CaBi2O6 [P-31m] by WC (remark: without LO-TO splitting) → highest phonon wavenumber at q = 0 (without LO–TO splitting) 537 cm-1
SnPbS$_{2}$ [Amm2, orthorhombic] by r2SCAN+rVV10 → directionally averaged hole effective mass (harmonic mean) 0.212 m₀
NbZrN [P4/nmm, tetragonal] by DFT (LDA) → near-Fermi-level density of states (DOS, window half-width ≈ 0.2 eV) 0.480 states/eV per atom
AlW$_{5}$Ti$_{6}$ [Immm, orthorhombic], -1.5% uniaxial strain along [100] by DFT-r2SCAN → near-Fermi-level density of states (DOS, window half-width ≈ 0.4 eV) 1.089 states/eV per atom, E$_{strained}$ − E$_{unstrained}$ 2.328 meV atom⁻¹, uniaxial stress (+ tensile, − compressive) -2.350 GPa
MoGe2 [P6222], -0.75% biaxial strain in the (0001) plane by DFT-PBEsol → E$_{strained}$ − E$_{unstrained}$ 1.732 meV atom⁻¹, average in-plane normal stress (+ tensile, − compressive) -2.539 GPa
VCrRbCl$_{6}$ [P-31c, trigonal] by DFT-HSE06 → net spin moment 0.67 μ_B/atom
Co$_{6}$TaZrSc$_{4}$ [I4/mmm, tetragonal] by DFT-r2SCAN → near-Fermi-level density of states (DOS, window half-width ≈ 0.4 eV) 0.405 states/eV per atom, spin polarisation in the vicinity of the Fermi level 51.03 %, Hill shear modulus 74.20 GPa, E$_{Hill}$ 185.3 GPa, second-order elastic constant C$_{11}$ 227.9 GPa, second-order elastic constant C$_{12}$ 83.27 GPa
Fe2AlB2 [Cmmm], +5.4% shear strain between [100] and [001] by SevenNet-l3i5 (machine-learned potential) → E$_{strained}$ − E$_{unstrained}$ 12.75 meV atom⁻¹, shear stress τ 8.054 GPa
ZrNbHg6 [Amm2] by DFT-HSE06 (remark: doubtful: it includes the strain energy of another functional's geometry) → formation energy from the elements 0.03 eV atom⁻¹
LiRu$_{2}$Mn [R-3m, rhombohedral], at 9 GPa by DFT-r2SCAN → net spin moment 0.00 μ_B/atom
PtInSi [P4/nmm], -0.75% uniaxial strain along [110] by DFT-r2SCAN → average transverse strain 0.300 %
Se$_{2}$S [C2, monoclinic] by BLYP+D3 → cell volume per atom 27.4 Å^3/atom